[HSE06] gold (Au) (R-3m) (remark: doubtful: it includes the strain energy of another functional's geometry): ΔE vs. FCC = 14.48 meV/atom